Relaxed structures from a DFT study of the reaction Cl* + SiH3* → SiH3Cl (ligand's removal by a reducing agent's fragment; following SiH3Cl → SiH3* + Cl*; the grafted Si is bonded to four Ta of the surface) on bare Ta(110)

They can include metastable forms and reference structures, such as a clean host or a free molecule. Learned potentials proposed many of the starting structures, and made any amorphous part.

A slab (ClH3SiTa64), relaxed in r2SCAN+rVV10 with the first 32 atoms held:
69
Lattice="11.4097 0 0 -3.8032 10.7572 0 0 0 22.5" pbc="T T F"
Ta 0.951 1.345 6
Ta 3.803 1.345 6
Ta 6.656 1.345 6
Ta 9.508 1.345 6
Ta 0 4.034 6
Ta 2.852 4.034 6
Ta 5.705 4.034 6
Ta 8.557 4.034 6
Ta -0.951 6.723 6
Ta 1.902 6.723 6
Ta 4.754 6.723 6
Ta 7.606 6.723 6
Ta -1.902 9.412 6
Ta 0.951 9.412 6
Ta 3.803 9.412 6
Ta 6.656 9.412 6
Ta 0 0 8.329
Ta 2.852 0 8.329
Ta 5.705 0 8.329
Ta 8.557 0 8.329
Ta -0.951 2.689 8.329
Ta 1.902 2.689 8.329
Ta 4.754 2.689 8.329
Ta 7.606 2.689 8.329
Ta -1.902 5.379 8.329
Ta 0.951 5.379 8.329
Ta 3.803 5.379 8.329
Ta 6.656 5.379 8.329
Ta -2.852 8.068 8.329
Ta 0 8.068 8.329
Ta 2.852 8.068 8.329
Ta 5.705 8.068 8.329
Ta 0.955 1.334 10.648
Ta 9.505 1.341 10.635
Ta 3.809 1.355 10.626
Ta 6.657 1.353 10.624
Ta -0.012 4.017 10.634
Ta 8.555 4.031 10.625
Ta 4.776 6.727 10.633
Ta 7.608 6.719 10.62
Ta 3.815 9.424 10.629
Ta 6.66 9.406 10.646
Ta 2.854 4.032 10.671
Ta 5.711 4.03 10.667
Ta -0.942 6.719 10.664
Ta 1.917 6.718 10.67
Ta -1.898 9.409 10.69
Ta 0.96 9.4 10.661
Ta 5.736 0.017 12.864
Ta 8.555 0.014 12.886
Ta 11.363 0.017 12.876
Ta 2.884 0.086 12.934
Ta 4.778 2.626 12.91
Ta 1.926 2.655 12.873
Ta 7.634 2.665 12.876
Ta 10.448 2.694 12.883
Ta 6.746 5.38 12.902
Ta 9.515 5.353 12.867
Ta 5.708 8.037 12.891
Ta 8.487 8.016 12.926
Ta 2.854 8.106 12.894
Ta 0.894 5.369 12.956
Ta 3.976 5.363 12.988
Ta 0.051 8.038 12.954
Cl -1.556 9.164 14.739
Si 2.423 6.358 14.824
H 3.633 5.214 14.873
H 1.169 5.313 14.874
H 2.42 6.654 16.28

A slab (ClH3SiTa64), relaxed in r2SCAN+rVV10 with the first 32 atoms held:
69
Lattice="11.4097 0 0 -3.8032 10.7572 0 0 0 22.5" pbc="T T F"
Ta 0.951 1.345 6
Ta 3.803 1.345 6
Ta 6.656 1.345 6
Ta 9.508 1.345 6
Ta 0 4.034 6
Ta 2.852 4.034 6
Ta 5.705 4.034 6
Ta 8.557 4.034 6
Ta -0.951 6.723 6
Ta 1.902 6.723 6
Ta 4.754 6.723 6
Ta 7.606 6.723 6
Ta -1.902 9.412 6
Ta 0.951 9.412 6
Ta 3.803 9.412 6
Ta 6.656 9.412 6
Ta 0 0 8.329
Ta 2.852 0 8.329
Ta 5.705 0 8.329
Ta 8.557 0 8.329
Ta -0.951 2.689 8.329
Ta 1.902 2.689 8.329
Ta 4.754 2.689 8.329
Ta 7.606 2.689 8.329
Ta -1.902 5.379 8.329
Ta 0.951 5.379 8.329
Ta 3.803 5.379 8.329
Ta 6.656 5.379 8.329
Ta -2.852 8.068 8.329
Ta 0 8.068 8.329
Ta 2.852 8.068 8.329
Ta 5.705 8.068 8.329
Ta 0.943 1.344 10.638
Ta 6.655 1.337 10.646
Ta 9.502 1.343 10.629
Ta 3.807 1.353 10.629
Ta -0.004 4.019 10.627
Ta 2.848 4.025 10.633
Ta 5.714 4.032 10.649
Ta 8.561 4.03 10.642
Ta 0.951 9.44 10.622
Ta 3.806 9.41 10.645
Ta 6.663 9.427 10.616
Ta -0.951 6.719 10.683
Ta 1.905 6.734 10.682
Ta 4.75 6.719 10.693
Ta 7.61 6.719 10.656
Ta -1.908 9.419 10.652
Ta 8.547 0 12.881
Ta 11.359 0.014 12.885
Ta 2.815 0.085 12.89
Ta -0.927 2.694 12.875
Ta 1.912 2.687 12.883
Ta 4.8 2.658 12.865
Ta 7.633 2.682 12.892
Ta 3.769 5.298 12.945
Ta 6.72 5.334 12.918
Ta 9.474 5.363 12.895
Ta 2.863 8.08 12.938
Ta 8.517 8.081 12.879
Ta 5.762 8.16 12.93
Ta 1.867 10.736 12.896
Ta 0.976 5.3 12.955
Ta -0.059 8.24 12.964
Cl 5.099 6.516 14.724
Si 1.28 7.082 14.837
H -0.184 7.848 14.849
H 0.712 5.547 14.862
H 1.563 7.17 16.294

A slab (ClH3SiTa64), relaxed in r2SCAN+rVV10 with the first 32 atoms held:
69
Lattice="11.4097 0 0 -3.8032 10.7572 0 0 0 22.5" pbc="T T F"
Ta 0.951 1.345 6
Ta 3.803 1.345 6
Ta 6.656 1.345 6
Ta 9.508 1.345 6
Ta 0 4.034 6
Ta 2.852 4.034 6
Ta 5.705 4.034 6
Ta 8.557 4.034 6
Ta -0.951 6.723 6
Ta 1.902 6.723 6
Ta 4.754 6.723 6
Ta 7.606 6.723 6
Ta -1.902 9.412 6
Ta 0.951 9.412 6
Ta 3.803 9.412 6
Ta 6.656 9.412 6
Ta 0 0 8.329
Ta 2.852 0 8.329
Ta 5.705 0 8.329
Ta 8.557 0 8.329
Ta -0.951 2.689 8.329
Ta 1.902 2.689 8.329
Ta 4.754 2.689 8.329
Ta 7.606 2.689 8.329
Ta -1.902 5.379 8.329
Ta 0.951 5.379 8.329
Ta 3.803 5.379 8.329
Ta 6.656 5.379 8.329
Ta -2.852 8.068 8.329
Ta 0 8.068 8.329
Ta 2.852 8.068 8.329
Ta 5.705 8.068 8.329
Ta 0.949 1.351 10.638
Ta 9.52 1.354 10.628
Ta 0 4.039 10.629
Ta 2.841 4.021 10.617
Ta 8.564 4.032 10.642
Ta -0.942 6.726 10.645
Ta 1.906 6.723 10.645
Ta 7.613 6.714 10.648
Ta -1.908 9.406 10.629
Ta 0.926 9.402 10.623
Ta 6.665 9.419 10.633
Ta 3.794 1.347 10.652
Ta 6.659 1.345 10.683
Ta 5.711 4.031 10.655
Ta 4.758 6.728 10.693
Ta 3.795 9.404 10.682
Ta 2.761 0.007 12.89
Ta 1.871 2.729 12.886
Ta 4.73 2.719 12.878
Ta 7.612 2.725 12.895
Ta 10.463 2.666 12.876
Ta 3.74 5.292 12.928
Ta 6.724 5.333 12.918
Ta -1.883 5.357 12.89
Ta 0.951 5.387 12.88
Ta -2.805 8.035 12.864
Ta 0.011 8.107 12.895
Ta 2.847 8.054 12.94
Ta 5.772 8.127 12.944
Ta -3.795 10.748 12.883
Ta 8.641 0.002 12.955
Ta 1.721 10.753 12.965
Cl 5.061 6.469 14.722
Si 3.261 9.883 14.839
H 5.852 0.247 14.852
H 8.317 0.18 14.86
H 3.272 9.588 16.296

A slab (ClH3SiTa64), relaxed in r2SCAN+rVV10 with the first 32 atoms held:
69
Lattice="11.4097 0 0 -3.8032 10.7572 0 0 0 22.5" pbc="T T F"
Ta 0.951 1.345 6
Ta 3.803 1.345 6
Ta 6.656 1.345 6
Ta 9.508 1.345 6
Ta 0 4.034 6
Ta 2.852 4.034 6
Ta 5.705 4.034 6
Ta 8.557 4.034 6
Ta -0.951 6.723 6
Ta 1.902 6.723 6
Ta 4.754 6.723 6
Ta 7.606 6.723 6
Ta -1.902 9.412 6
Ta 0.951 9.412 6
Ta 3.803 9.412 6
Ta 6.656 9.412 6
Ta 0 0 8.329
Ta 2.852 0 8.329
Ta 5.705 0 8.329
Ta 8.557 0 8.329
Ta -0.951 2.689 8.329
Ta 1.902 2.689 8.329
Ta 4.754 2.689 8.329
Ta 7.606 2.689 8.329
Ta -1.902 5.379 8.329
Ta 0.951 5.379 8.329
Ta 3.803 5.379 8.329
Ta 6.656 5.379 8.329
Ta -2.852 8.068 8.329
Ta 0 8.068 8.329
Ta 2.852 8.068 8.329
Ta 5.705 8.068 8.329
Ta 0.949 1.343 10.625
Ta 3.789 1.323 10.634
Ta -0.003 4.024 10.631
Ta -0.942 6.722 10.649
Ta 7.622 6.745 10.633
Ta -1.904 9.414 10.625
Ta 0.954 9.404 10.648
Ta 3.811 9.419 10.632
Ta 6.657 9.416 10.625
Ta 6.656 1.344 10.653
Ta 9.511 1.343 10.656
Ta 2.863 4.027 10.665
Ta 5.711 4.03 10.657
Ta 8.558 4.034 10.655
Ta 1.906 6.72 10.699
Ta 4.764 6.716 10.661
Ta -0.91 2.678 12.893
Ta 1.908 2.677 12.868
Ta 7.64 2.664 12.913
Ta 0.891 5.321 12.937
Ta -1.876 5.363 12.89
Ta -2.852 8.092 12.891
Ta -0.041 8.096 12.876
Ta 2.886 8.143 12.937
Ta 5.715 8.068 12.865
Ta -0.973 10.748 12.892
Ta 1.924 10.74 12.883
Ta 4.776 10.726 12.892
Ta -3.795 10.75 12.871
Ta 4.744 2.635 12.98
Ta 3.868 5.34 12.99
Ta 6.705 5.409 12.978
Cl 2.267 6.464 14.746
H 4.77 2.571 14.846
H 6.867 5.333 14.837
Si 5.682 4.053 14.851
H 5.687 4.054 16.333
